Q: What does r2SCAN give for Mg<sub>2</sub>Hg<sub>2</sub>Se<sub>3</sub>Te (P3m1) (+2% biaxial strain parallel to (0001), zero out-of-plane strain) (remark: without LO-TO splitting)?
A: The highest Γ-point phonon frequency is 293 cm⁻¹.

Q: What does PBEsol give for CdZn4S4Se (I-4m2)?
A: The cell volume per atom is 20.8 Å^3/atom.

Q: What does MS0 give for Li4AuNI2 (Immm)?
A: The cell volume per atom is 20.9 Å^3/atom.

Task: estimate the PBEsol result for Al<sub>3</sub>N<sub>2</sub>P (I-4m2) (remark: without LO-TO splitting).
Answer: highest Γ-point phonon frequency 645 cm⁻¹

Q: What does HSE06 give for Y<sub>2</sub>Cu<sub>3</sub>Zn (Cm)?
A: The theoretical energy band gap is 0.00 eV.

Task: estimate the BEEF-vdW result for MgThBr<sub>6</sub> (P-31m).
Answer: cell volume per atom 38.6 Å^3/atom

Q: What does HSE06 give for Ga<sub>2</sub>TaAsO<sub>8</sub> (Cmmm)?
A: The theoretical minimum direct energy gap is 3.090 eV.

Q: What does r2SCAN give for Ti<sub>2</sub>NAs (P6<sub>3</sub>/mmc) (with the lattice vectors of Ti<sub>2</sub>NP)?
A: The mean nearest-neighbor separation is 2.213 Å and the mean bond length between the As site and its 6 nearest neighbours is 2.530 Å.